## Li4NiTeO6 (space group C2/m)
r2SCAN meta-GGA results
magnetic moment: 0.00 μB per atom

## CrOsO4 (space group P-42_1m)
r2SCAN+U results
density: 8.15 g/cm³
energy above competing phases: -37 meV/atom
states at Fermi level: 0.05 per eV per atom

## CuAu7 (space group R3)
r2SCAN meta-GGA results
formation energy: 0.04 eV per atom

## Ag3WO3F3 (space group R3)
HSE06 hybrid DFT results
computed least direct gap: 3.64 eV

## BF3 (space group R-3c)
r2SCAN+D4 results
computed least direct gap: 9.56 eV

## AgFe3Se5 (space group Cm)
r2SCAN meta-GGA results
largest atomic moment: 3.43 μB
magnetisation: 0.00 T
lead of parallel spins over the best other order: -434 meV per magnetic atom

## GdVB4 (space group P6/mmm)
r2SCAN meta-GGA results
shear modulus: 211.3 GPa
Young's modulus: 477 GPa

## Li3AsSe3 (space group R3m)
HSEsol results
volume: 21.1 Å³ per atom

## Li2Ca3Zn2As4 (space group P-3m1)
r2SCAN+rVV10 results
bulk modulus: 57 GPa

## CsLaTiO4 (space group P4/nmm)
HSE06 hybrid DFT results
volume: 16.3 Å³ per atom

## TiCrP (space group P-62m)
DFT (PBE) results
formation energy: -0.97 eV per atom

## YFe2B2 (space group I4/mmm)
DFT (PBE) results
bulk modulus: 126 GPa

## HfTaNi4 (space group P4/mmm)
r2SCAN meta-GGA results
density: 12.30 g/cm³
energy above competing phases: 73 meV/atom
cohesive energy: 5.84 eV/atom
states at Fermi level: 0.42 per eV per atom

## IrTcI4Cl2 (space group C2/m)
r2SCAN+rVV10 results
formation energy: -0.36 eV per atom

## N2S3O (space group Cc)
r2SCAN+D4 results
density: 2.10 g/cm³
energy above competing phases: 388 meV/atom

## CrOF (space group P4_2/mmc)
HSE06 hybrid DFT results
computed band gap: 4.17 eV

## MnNi4Pt (space group Amm2)
r2SCAN meta-GGA results
magnetic moment: 1.15 μB per atom

## NaMnF5 (space group C2/m)
r2SCAN+U results
formation energy: -2.69 eV per atom

## TlAgPb2F6 (space group P3m1)
HSE06 hybrid DFT results
computed band gap: 4.42 eV

## MnPO4·6H2O (space group P1)
r2SCAN meta-GGA results
volume: 7.9 Å³ per atom

## VReCl6 (space group Pmn2_1)
r2SCAN+U results
largest atomic moment: 2.24 μB
magnetisation: 0.00 T
lead of parallel spins over the best other order: -144 meV per magnetic atom

## ordered Na0.75Li1.25FeO3 (space group C2), element: Fe
r2SCAN, calibrated results
isomer shift of ⁵⁷Fe: 0.10 mm/s

## AgHfF6 (space group C2/m)
r2SCAN meta-GGA results
formation energy: -2.97 eV per atom

## V2CrIr4Zn (space group P4/mmm)
r2SCAN meta-GGA results
formation energy: -0.43 eV per atom